DFT results

According to HSE06, the point defect Tl$_{\mathrm{Rb}}$ in RbCu$_{2}$VS$_{4}$ (Ama2, no. 40) (on 1 of 4 sublattice sites) has a substitution energy E$_{sub}$ of 1.97 eV. At the HSE06 level, a (010)-oriented GaAlAsSb surface (Cm, no. 8) (13.3 Å thick film) shows an electronic DOS in a window of about ±0.2 eV centered on the Fermi energy of 0.276 states/eV per atom. At the r²SCAN level, Ta$_{4}$CuTe$_{4}$Se$_{4}$ (I$\bar{4}$m2, no. 119) shows an electronic DOS in a window of about ±0.4 eV centered on the Fermi energy of 0.661 states/eV per atom. According to PET-OMat-S (machine-learned potential), the point defect Cd$_{\mathrm{Al}}$ (next to 10 Al and 2 Si) in Al$_{8}$Si (I4/mmm, no. 139) (on 1 of 64 sublattice sites) has a substitution energy E$_{sub}$ of 0.73 eV. According to PET-OMat-S+D3(BJ) (machine-learned potential), Mg$_{2}$ZnS$_{2}$Se (I4mm, no. 107) has a volume per atom of 17.7 Å3/atom. At the r²SCAN+rVV10 level, O substituting for N in Ga6NP2As3 (Pm) (1 in 4) shows a computed highest occupied to lowest unoccupied eigenvalue gap of 0.000 eV. At the r²SCAN+rVV10+SOC level, a two-dimensional (2D) nanosheet of uranyl fluoride (R$\bar{3}$m, no. 166) (layer count 3) shows a conduction band minimum below the vacuum level of 6.82 eV. According to SOGGA, a (100)-oriented VMoRu surface (P4/nmm, no. 129) (12.1 Å thick film) has an electronic DOS in a window of about ±0.2 eV centered on the Fermi energy of 0.948 states/eV per atom. At the r²SCAN level, ordered Hf$_{0.4}$Zr$_{0.6}$C (C2/m, no. 12) shows a lattice parameter a of 10.98 Å, a cell parameter along the b axis of 3.312 Å and a cell length c of 8.111 Å. According to PET-OMat-S (machine-learned potential), Ba$_{2}$V$_{2}$Ni$_{2}$AsP$_{3}$ (C2, no. 5) has a bulk modulus B of 69 GPa. At the r²SCAN+rVV10 level, the (001) surface of CrBr2 (P42/mnm) (3.7 Å film) shows a net magnetic moment μ of 1.33 μB per atom. At the r²SCAN level, TiWRu$_{3}$Co$_{2}$Ni (I2$_{1}$2$_{1}$2$_{1}$, no. 24) shows an average distance d$_{avg}$ from Ni to the 12 nearest atoms of 2.630 Å.